| Crystal | Symmetry | Case | Functional | Remark | Result |
|---|---|---|---|---|---|
| initially bare Si-Co-Si-trilayer-terminated CoSi$_2$(111) after adsorption of 0.9 N per nm² | - | reaction 1/2 N2(g) → N(surface), periodic surface cell, 1.10 nm² in area | RPBE//r2SCAN+rVV10 | not checked against measurements; a rebuilt layer, which a real surface needn't reach; r2SCAN+rVV10's magnetism here may be an artefact | mean reaction energy (from zero up to this coverage) 0.38 eV |
| amorphous In-Ga oxide (In:Ga = 1:5) | - | O atom (neighbours Ga at 1.84 Å (which has 4 O), Ga at 1.89 Å (4 O), In at 2.10 Å (6 O)), defect-free, quenched sample 2, 1 eV broadening, energy scale calibrated to ZnO's measured peak | r2SCAN with half a core hole | such values missed their lab check; a learned potential made the glass | onset of the O K-edge absorption (where the cross-section reaches 0.25 Mb) 532.63 eV; centroid of the O K-edge absorption (over 528 to 548 eV) 539.23 eV; peak energy of the O K-edge absorption (1st of 3 peaks) 534.9 eV; peak energy of the O K-edge absorption (2nd of 3 peaks) 538.1 eV; peak energy of the O K-edge absorption (3rd of 3 peaks) 545.7 eV |
| a C dangling bond (backed by three Si, a C adatom on the hollow site) near the interface of SiO2 on the polar faces of 4H-SiC (model 3) | - | 0.5 Å into the amorphous SiO2 from interface 1, the Si face, (0001), of 4H-SiC against SiO2, total charge 0, reaction: C• + H2 → C-H + H | LC-ωPBE | one path at one site in one model; the same calculation in HSE06 missed its lab check | energy of the transition state relative to the neutral dangling bond alone and H2 in the gas 0.62 eV; reaction energy from separated reactants to separated products -0.26 eV |
| attack by H$_2$PO$_4$⁻(aq) on the SiON model cluster Si(NH$_2$)(OH)$_2$-OSiH$_3$ with rupture of the Si–O bond | - | 3 additional explicit H₂O, etchant at 1 mol L⁻¹, associative reaction path | ωB97M-V/SMD//B3LYP-D4 | this method missed its lab check | Gibbs energy of the reactant complex relative to the separated reactants (25 °C) 15.5 kJ/mol; Gibbs energy of the first transition state relative to the separated reactants (Si-O forms and H transfer, 25 °C) 29.5 kJ/mol; Gibbs energy of the intermediate relative to the separated reactants (adduct, 25 °C) -34.6 kJ/mol; Gibbs energy of the second transition state relative to the separated reactants (Si-O breaks and H transfer, 25 °C) 39.8 kJ/mol; Gibbs energy of the product complex relative to the separated reactants (25 °C) 30.8 kJ/mol |
| ZrSiO4 | I41/amd | Au migration by the interstitial mechanism, path: the lowest for long-range travel along one line, charge +1 | r²SCAN | not checked against measurements | lowest principal value of the saddle's elastic dipole less the ground state's orientation average (positive if it expands the crystal) -2.2 eV; middle principal value of the saddle's elastic dipole less the ground state's orientation average (positive if it expands the crystal) -1.1 eV; highest principal value of the saddle's elastic dipole less the ground state's orientation average (positive if it expands the crystal) 2.6 eV |
| bimolecular gas-phase exchange TaF$_5$ + SiCl(CH$_3$)$_3$ → TaClF$_4$ + SiF(CH$_3$)$_3$ | - | - | ωB97X-D3(BJ) | - | activation entropy at 298 K and 1 bar (from separated reactants, singlet path) -170.7 J/(mol K); zero-point contribution to the activation enthalpy (from separated reactants, singlet path) 3.4 kJ/mol |
| α-cristobalite SiO2(101) with 4.9 single silanols per nm² | - | Si atom (in C8H23OSb2Si2; bonded to 3 C and Sb; one of 2 alike) of the adsorbed product of the step O-Sb(OEt)2* + Sb(SiMe3)3 → O-Sb(OEt)(Sb(SiMe3)2)* + SiMe3(OEt) (earlier: Sb(OEt)3 binds at O-H and loses OEt as EtOH), coverage 0.61 per nm² | r2SCAN ΔSCF on r2SCAN+rVV10 geometries | not checked against measurements; the product may have lower forms | initial-state part of the Si 2p3/2 shift (relative to Si bonded to 3 C and Sb in gaseous Sb(SiMe3)3) 0.88 eV |
| hexacoordinate site on the (100) face of ScF$_3$ | - | ligand transfer F* + Si(CH3)4 → CH3* + SiF(CH3)3, which hands CH3 to a top Sc atom (originally bonded to 6 F), periodic surface cell, 1.62 nm² in area | RPBE//r2SCAN+rVV10 | r2SCAN+rVV10 missed its lab check on barriers | activation barrier (from the adsorbed state) 2.40 eV; transition-state energy (relative to the separated reactants) 2.30 eV; reverse barrier (from an intermediate) 1.05 eV; overall barrier (largest rise from any state to a later one, desorption included) 2.40 eV |
| amorphous multicomponent oxide with In, Ga and Zn cations in a mole ratio of 1:1:4 | - | In atom (neighbours O at 2.06, 2.15, 2.23, 2.23 and 2.39 Å; H at 1.83 Å; nearest metal Zn at 3.03 Å; 1.83 Å from the defect) at interstitial H (charge -1; as H on metal; nearest metals In at 1.8 Å, In at 2.1 Å, Zn at 2.2 Å, Zn at 2.4 Å and Zn at 3.2 Å) | r²SCAN | such values missed their lab check, which had only other elements; a learned potential made the glass; usually not the lowest form at this charge; the sign means little, as η is near 1 | quadrupole coupling C_Q of ¹¹⁵In -288 MHz; field-gradient asymmetry η 0.90 |
| amorphous ternary oxide containing gallium and zinc in a mole ratio of 1 to 5 | - | O atom (neighbours Zn at 1.94 Å (which has 4 O), Zn at 1.97 Å (4 O), Zn at 1.98 Å (4 O), Zn at 2.05 Å (3 O); 2.85 Å from the defect) at an O vacancy (charge 0; the missing O was bonded to 4 Zn; nearest metals Zn at 1.3 Å, Zn at 1.7 Å, Zn at 1.8 Å, Zn at 2.9 Å and Zn at 3.5 Å), broadening of 1 eV, energy axis shifted so the ZnO peak matches experiment | r2SCAN with a full core hole | not checked against measurements; a learned potential made the glass | peak cross-section of the O K-edge absorption (1st of 2 peaks) 1.22 Mb; peak cross-section of the O K-edge absorption (2nd of 2 peaks) 0.56 Mb |
| Nb substituting for one Ni atom 2.0 Å beneath the (111) surface of ferromagnetic Ni | - | - | rev-vdW-DF2 | - | height of Nb above the clean surface's top atoms -1.86 Å; displacement of Nb from the lattice site 0.13 Å; distance from Nb to the nearest Ni 2.48 Å; Bader charge of Nb 1.21 e; change in the slab's magnetic moment -4.9 μB; largest displacement of a host atom 0.16 Å |
| a-In$_2$O$_3$ | - | In atom (bonded to 6 O; 3.74 Å from the defect) at an O vacancy (charge +2; the missing O was bonded to 3 In; nearest metals In at 2.1 Å, In at 2.2 Å, In at 2.4 Å, In at 2.8 Å and In at 3.3 Å) | HSE06 on r2SCAN geometries | such values missed their lab check, which had only other elements; a learned potential made the glass; the sign means little, as η is near 1 | quadrupole coupling C_Q of ¹¹⁵In 144 MHz |
| NiF$_2$(110) | - | reaction Ni* + 2 F* + 2 Hhfac(g) → Ni vacancy + Ni(hfac)2(g) + 2 HF(g) at a top Ni atom (originally bonded to 5 F), periodic surface cell, 1.20 nm² in area | RPBE//r2SCAN+rVV10 | r2SCAN+rVV10 missed its lab check on which materials etch; a structure isn't fully relaxed; another spin state is close in energy | overall reaction energy per atom removed 1.12 eV |
| gaseous CuF(hfac) | - | name: fluoro(hexafluoroacetylacetonato)copper | PBE0-D3(BJ)//ωB97X-D3(BJ) | not checked against measurements; a ground state's spin is unsure | adiabatic ionization energy 10.10 eV |
| attack of two HF on the Si–N bond of Si(OSiH$_3$)(NH$_2$)$_2$–NHSiH$_3$ (SiON cluster model) in water | - | extra explicit H2O: 3, etchant: 1 mol/L, preassociated, mechanism: associative | ωB97M-V/SMD//B3LYP-D4 | this method missed its lab check | Gibbs energy of the product complex relative to the separated reactants (25 °C) -139.3 kJ/mol |
| β-Si$_3$N$_4$(0001) surface with 6.0 F and 6.0 NH per nm² | - | Al atom (bonded to 2 C and Cl, and to F of the surface) of intact adsorbed AlMe2Cl, coverage = 0.67/nm2 | PBEsol ΔSCF on r2SCAN+rVV10 geometries | not checked against measurements | core-level Al 2p3/2 binding-energy shift (relative to Al bonded to 2 C and Cl in gaseous AlMe2Cl) -1.43 eV |
| surface-fluorinated monoclinic ZrO$_2$($\bar{1}$11) (F coverage: 18.0 atoms/nm²) | - | reaction Zr(OCH3)3* + F* + Si(CH3)3(OCH3)(g) → Zr(OCH3)4* + SiF(CH3)3(g) at a top Zr atom (originally bonded to 6 F; already out on the surface, 6.4 Å from its lattice site), 1.33 nm² supercell with the surface rebuilt | r2SCAN+rVV10 | not checked against measurements; includes a rearrangement of the surface; the surface has many rebuilt forms, and lower ones may exist; the surface is metastable, as it has a lower form | reaction energy of the ligand's uptake -0.20 eV |
| an adlayer of CO on Al-terminated D023-ZrAl3(110) | - | 1.47 nm² cell | r2SCAN+rVV10//rev-vdW-DF2 | not checked against measurements | mean adsorption energy per adsorbate (negative if bound) (0.7 per nm²) -1.06 eV; mean adsorption energy per adsorbate (negative if bound) (2.0 per nm²) -1.04 eV; mean adsorption energy per adsorbate (negative if bound) (4.1 per nm²) -0.91 eV; mean adsorption energy per adsorbate (negative if bound) (6.1 per nm²) -0.88 eV; mean adsorption energy per adsorbate (negative if bound) (8.2 per nm²) -0.87 eV; mean adsorption energy per adsorbate (negative if bound) (10.2 per nm²) -0.86 eV |
| (000$\bar{1}$) face of 4H-SiC with one hydrogen atom bonded to every surface carbon atom | - | etch step H2O2(g) → H2O (near the surface, with no covalent bond to it) + O (on the site's neighbour Si and a further C), with the surface's Si-C parted (the first reaction of H2O2 near the C-Si back bond of (*Si)3CH), simulation box with 0.98 nm² in-plane area | r2SCAN+rVV10 | this method missed its lab check on barriers; a structure isn't fully relaxed; another bond may react more easily; on the hexagonally stacked one of this polytype's two terraces | activation barrier (from the adsorbed state) 1.73 eV; transition-state energy (relative to the separated reactants) 1.48 eV; reverse barrier 3.70 eV; overall barrier (largest rise from any state to a later one) 1.73 eV |
| amorphous InGaZnO$_4$ surface with 6.9 OH groups per nm² | - | band of the antisymmetric deformation of CH3 bonded to C (mixed with the scissor of CH2 bonded to C and N; 4 modes per cell) at the reacting site before the step O-H* + O-SiH2(NEt2)* → (O)2SiH2* + HNEt2 (earlier: SiH2(NEt2)2 binds at O-H and loses NEt2 as HNEt2), computational cell 1.2 nm² in area | GGA-PBEsol | not checked against measurements; one small patch, and a learned potential made the glass | infrared intensity (per cell, field normal to the surface) 5.5 km/mol |
| amorphous multicomponent oxide with In, Ga and Zn cations in a mole ratio of 1:4:1 | - | O atom (of a hydroxyl; neighbours Ga at 2.02 Å (which has 5 O), In at 2.17 Å (6 O), Zn at 2.23 Å (4 O); H at 0.969 Å; 0.97 Å from the defect) at interstitial H (charge -1; as a hydroxyl; nearest metals Ga at 2.5 Å, Zn at 2.7 Å, In at 2.7 Å, Ga at 3.0 Å and In at 3.0 Å) | HSE06 on r2SCAN geometries | such values missed their lab check; a learned potential made the glass; it may ionize in a larger cell; metals trap two of the electrons, and in HSE06 such forms are almost never as stable as charge +1; includes a lasting rearrangement of the glass | quadrupole coupling C_Q of ¹⁷O -6.30 MHz; field-gradient asymmetry η 0.27 |
| orthorhombic Hf0.5Zr0.5O2(100) on amorphous SiO2 | - | added Cl atom (bonded to 1 Hf at 2.50 Å and 1 Zr at 2.50 Å with an angle of 104°; 0.1 Å into the amorphous SiO2 from the interface) at an O vacancy with added Cl (charge +1; 0.1 Å into the amorphous SiO2 from the interface) in a stack | PBEsol ΔSCF on HSE06 geometries | atoms' shifts narrowly missed their lab check; one small model of the interface; the alloy is an ordered stand-in | core-level Cl 2p3/2 binding energy (from the valence band maximum of orthorhombic Hf0.5Zr0.5O2, calibrated to one measured line) 196.93 eV |
| reaction TiCl$_4$(g) + 8 SiH$_2$I$_2$(g) → TiSi$_2$(s) + 4 SiI$_4$(g) + 2 SiCl$_2$(g) + 8 H$_2$(g) | - | - | r2SCAN+rVV10//rev-vdW-DF2 | this method missed its lab check, putting depositions too far uphill | electronic reaction energy 3.39 eV; reaction free energy with each gas at 1 bar (200 °C) 0.97 eV; reaction free energy with each gas at 1 bar (300 °C) 0.53 eV; reaction free energy with each gas at 1 bar (400 °C) 0.08 eV |
| reaction Rh(acac)(cod)* → Rh(acac)* + cod* on Rh(211) | - | acac: acetylacetonate, cod: 1,5-cyclooctadiene | r2SCAN+rVV10//rev-vdW-DF2 | the same calculation in rev-vdW-DF2 missed its lab check; the barrier may be too low, as DFT didn't follow the whole path; the barrier may be far too high, as the path may not begin at the reactant's lowest pose; DFT didn't follow the whole path; the slab's lower magnetic state isn't used | activation barrier from the adsorbed reactant 0.65 eV; energy of the transition state relative to the gas-phase reactant -3.60 eV |